DFT results

WMoS3Te in P3m1, -1.5% biaxial strain in the (0001) plane | PBE+D3(BJ) | strain normal to the (0001) plane: 0.542 %